First-principles data

bare ruthenium(0001), reaction HfCp(NMe2)3 → Hf(C5H5)(NMe2)2* + NMe2* (HfCp(NMe2)3 = (cyclopentadienyl)tris(dimethylamido)hafnium) at a full inhibitor layer of butanoic acid (bound by nPrCOOH → C4H7O2* + ½ H2; 6.3 per nm²), supercell area 1.57 nm², p$_{gas}$ = 10 Pa by transition-state theory on r2SCAN+rVV10 (remark: not checked against measurements; a surface atom is drawn up, over an unknown barrier; an inhibitor lifts off the surface, over an unknown barrier; from a constrained structure, not a true saddle; includes a rearrangement of the surface; its electronic state is in doubt; the inhibitors move aside, over an unknown barrier; with estimated vibrations) => Arrhenius E$_a$ of the reaction from the adsorbed state at 250 °C 6.45 eV, lg(A/s⁻¹) for the forward reaction of the adsorbed reactant, T = 250 °C 8.4, base-10 logarithm of the unimolecular rate constant from the adsorbed state in s⁻¹ at 250 °C -53.8, log10 γ (γ = reaction probability per collision) at 250 °C -68.0
elementary step Al(CH3CH(CH2)CH3)2* + RuCl4* → Al(CH3CH(CH2)CH3)2Cl* + RuCl3* over RuAl(100) with Al termination by harmonic transition-state theory on RPBE//rev-vdW-DF2 (remark: the barrier may be too low, as DFT didn't follow the whole path) => log10 of the forward rate coefficient in s⁻¹ per surface site at 200 °C, for unit coverages of the reactants 6.2, log10 of the forward rate coefficient in s⁻¹ per surface site at 300 °C, for unit coverages of the reactants 7.3, log10 of the forward rate coefficient in s⁻¹ per surface site at 400 °C, for unit coverages of the reactants 8.0
amorphous InGaZnO$_4$ with 6.9 OH groups/nm², surface O atom (bonded to Zn and Ga, and to Si of the adsorbate; 0.4 Å below the adsorbate-free surface's top heavy atom) beside reacted SiH(NMe2)3 (split into C6H18N3Si (on O) and H (on Ga)), at a coverage of 0.86/nm² by r2SCAN ΔSCF on r2SCAN+rVV10 geometries (remark: its lab check passed, but had no case like this; one small patch, and a learned potential made the glass; the surface is metastable, as it has a lower form; other products may be lower) => O 1s binding energy (referenced to the vacuum level of the adsorbate-free surface, calibrated to one measured line) 536.02 eV, O 1s binding energy shift relative to the substrate peak 1.47 eV, initial-state part of BE(O 1s) − BE(substrate O 1s) 0.70 eV, ΔBE_final(O 1s) vs. substrate peak 0.77 eV
the reaction MoOBr4* → MoOBr3* + Br* on Si-terminated hexagonal MoSi2(10-11) by harmonic transition-state theory on RPBE//rev-vdW-DF2 (remark: the surface itself rearranges) => log10(k$_1$/s⁻¹), forward step, T = 200 °C 12.6, log10(k$_1$/s⁻¹), forward step, T = 300 °C 12.6, log10(k$_1$/s⁻¹), forward step, T = 400 °C 12.6, log10 k$_b$ (s⁻¹ per site, unit coverages) at 300 °C 4.5, log10 of the reaction probability per incident gas molecule at 300 °C 0.0
amorphous WO$_3$ with 4.1 OH/nm² (model of the native oxide on W), bis(cyclopentadienyl)dimethylhafnium adsorbed, cell footprint 1.46 nm² by optB88-vdW//r2SCAN+rVV10 (remark: not checked against measurements; one patch of a glass that a learned potential made) => non-dissociative adsorption energy (negative if bound) -1.11 eV
a bilayer of WSSe (Se-W-S from the bottom) on MoSSe (S-Mo-Se from the bottom) in AbA BcB stacking, sites lettered from the bottom, anions in capitals, strained to a common lattice by rev-vdW-DF2 (remark: not checked against measurements) => valence-band maximum (VBM) vs. vacuum above the slab -5.956 eV, energy of the conduction band bottom with the top-side vacuum level set to zero -4.654 eV
zirconium trialuminide (space group I4/mmm), chlorine displaced off-center from the zirconium lattice site, ZrAl3 prototype, tI16 by r2SCAN + defect scattering theory (remark: not checked against measurements) => direction-averaged residual resistivity per atomic percent in the dilute limit 55.2 μΩ cm per at.%, residual resistivity increase per at.% of defects along [100], dilute limit 42.7 μΩ cm per at.%, specific residual resistivity along the c axis (dilute limit) 80.1 μΩ cm per at.%
bare TiN(100), N atom (bonded to 2 C and Zr, and to Ti of the surface; N-C 1.46 Å, N-Zr 2.20 Å, N-surface Ti 2.27 Å) of intact adsorbed ZrCp(NMe2)3, coverage 0.86 per nm² by r2SCAN ΔSCF on r2SCAN+rVV10 geometries (remark: its lab check passed, but had no case like this) => binding energy E$_b$ of the nitrogen 1s level with respect to the Fermi energy after calibration to one experimental line 399.31 eV, N 1s binding energy shift relative to the substrate peak 2.09 eV, initial-state part of BE(N 1s) − BE(substrate N 1s) 1.10 eV, ΔBE_final(N 1s) vs. substrate peak 0.99 eV
AgTaO$_3$ perovskite, R$\bar{3}$c, fully optimized at zero pressure, pseudocubic axes ordered a ≤ b ≤ c, single-domain fixed-cell response at 0 K by GGA-PBEsol (remark: the same calculation in r2SCAN+rVV10 missed its lab check; the soft mode is very sensitive to the pseudopotentials) => large-signal permittivity along c over ±1 MV/cm 176, induced polarization along c at 1 MV/cm 15.47 μC/cm², stored energy density U under an electric field of 1 MV/cm along c 5.73 J/cm³
dissociative electron attachment to gas-phase IrCl(OH) producing IrCl⁻ and OH by ωB97M-V//ωB97X-D3(BJ) (remark: not checked against measurements; a ground state's spin is unsure) => thermochemical threshold E$_{th}$(0 K) 2.02 eV
Mg solute at a symmetric Σ11 (332)/[1$\bar{1}$0] tilt boundary in BCC Mo, solute coverage of 1.07 nm⁻² by r2SCAN meta-GGA (remark: this method missed its lab check) => impurity segregation energy at its preferred segregation site, relative to its preferred site in bulk molybdenum (negative if bound) -0.31 eV
baddeleyite-type hafnium oxide, Na incorporated on the Hf sublattice (NaHf), charge -2, spin 1/2, about C1 symmetry, nucleus: Hf with 7 O at 2.03 to 2.31 Å, 2.04 Å from the atom with the most spin by HSE06 hybrid DFT (remark: this charge is never the stable one) => net spin within the atom's Voronoi cell -0.015 electrons, s contribution to the site's PAW-sphere spin magnetisation -0.001 electrons, p contribution to the site's PAW-sphere spin magnetisation -0.001 electrons, integrated d spin density inside the atomic PAW sphere -0.015 electrons
gaseous YCp3, name: tris(cyclopentadienyl)yttrium by ωB97M-V//ωB97X-D3(BJ) => cation relaxation energy (E$_{relaxed}$ − E$_{neutral}$ geometry) -0.10 eV
two-atom system of uncharged Li and Si in free space, different orbitals for different spins, lowest state found by scalar-relativistic CCSD(T) (remark: unlike r2SCAN's) => difference between the numbers of majority- and minority-spin electrons at 1.4 Å 1
alpha-quartz silica (space group P3$_2$21), Na in an interstitial position ($\mathrm{Na_{i}}$), in the most stable geometry along its diffusion pathway by r2SCAN meta-GGA (remark: not checked against measurements) => lowest principal value of the elastic dipole tensor for q = +1, E$_F$ = E$_{VBM}$ (positive = expansive) 0.9 eV, intermediate principal component of the defect elastic dipole in charge state +1, Fermi energy at the valence-band maximum, positive for a defect that expands the host 1.5 eV, maximum eigenvalue of the elastic dipole tensor P$_{ij}$ for q = +1 and E$_F$ = E$_{VBM}$ (positive = expansive) 7.3 eV
one Ir atom on free-standing monolayer 1T-PtSe2 with two Se vacancies, one in each face and as close as they can be by rev-vdW-DF2 on r2SCAN+rVV10 geometries (remark: the same calculation in r2SCAN+rVV10 missed its lab check; a lower state that displaces an atom of the sheet isn't counted) => binding strength at the deepest site, measured from the isolated atom (positive if bound) 5.77 eV, most favorable site energy, adatom on the perfect sheet as reference -1.64 eV
orthorhombic antipolar ZrO$_2$ (space group No. 61, Pbca) containing aluminum on 6.25% of its cation sites and charge-balancing oxygen vacancies on 1.56% of its O sites, film constrained in plane to the (001) net of the polar phase, biaxially strained by -1%, own lowest-energy orientation, alloy modeled by one Zr$_{30}$Al$_2$O$_{63}$ SQS by r2SCAN+rVV10 => effective CN of Al 4.8, average length of bonds to Al 1.898 angstrom, effective CN of Zr 6.7, average length of bonds to Zr 2.140 angstrom, effective CN of O 3.3, average length of bonds to O 2.119 angstrom
a-SiO$_2$ (1 OH per 6 Si, Si$_{36}$O$_{75}$H$_6$ supercell), reaction Si-OH + H2O → Si-OH + H2O of one molecule with one Si-OH bond, at one 1.61 Å bond picked as typical, with the attacked Si bonded to 4 O, and the leaving O to 1 H and 1 Si at an angle of 127° to the bond, in the product by r2SCAN+rVV10 (remark: the glass is a bond-switching model) => r(Si_attacked–O_molecule) 1.61 angstrom
a single Rh adatom on Rh(111) with Si in a quarter of its top layer by transition-state theory on RPBE with PBEsol's prefactor (remark: not checked against measurements; the added element's arrangement is assumed; the prefactor is assumed, and may be tenfold off) => rate per path of the adatom exchange mechanism with a surface-layer atom at 25 °C 0.90 s⁻¹, rate per path of the adatom exchange mechanism with a surface-layer atom at 100 °C 300 s⁻¹, rate per path of the adatom exchange mechanism with a surface-layer atom at 250 °C 220000 s⁻¹, rate per path of the adatom exchange mechanism with a surface-layer atom at 400 °C 8.5e+06 s⁻¹
MoF$_6$(a) + Si(a) → MoF$_5$(a) + SiF(a) on Mo$_3$Si(110) (Si-terminated) by rev-vdW-DF2 (remark: this method missed its lab check) => transition-state energy relative to the separately adsorbed reactants 0.73 eV
gaseous ReF6⁻, triplet, anion of: rhenium hexafluoride by ωB97X-D3(BJ) => center-to-ligand d$_{min}$(Re–F) 1.877 angstrom, longest centre–ligand distance r$_{max}$(Re–F) 1.930 angstrom, minimum F-Re-F angle 90 deg, θ$_{max}$(F–Re–F) 180 deg
gas-phase reaction Ir(iPr-amd)(cod) + NH3 → Ir(NH2)(cod) + HiPr-amd, cod: 1,5-cyclooctadiene, iPr-amd: N,N'-diisopropylacetamidinato by ωB97M(2)//PBE0-D3(BJ) (remark: not checked against measurements; the saddle lies below the separated products; the barrier from the reactants' complex may be much higher) => one-step activation enthalpy at 298 K relative to the separated reactants 12.4 kJ mol⁻¹
free-standing slab model of the anatase (I41/amd) TiO$_2$ (112) surface containing 3 cation layers, bare surfaces by r2SCAN+rVV10 (remark: this method missed its lab check) => Δd_1,2/d$_{bulk}$ (cation layers counted from the surface, average of both surfaces) -2.8 %
gaseous CHFI, name: fluoroiodomethyl radical by ωB97M-V//ωB97X-D3(BJ) (remark: not checked against measurements) => ionisation energy (vertical) 8.63 eV, EA_vert 0.44 eV, adiabatic EA 1.59 eV, VDE (anion) 2.72 eV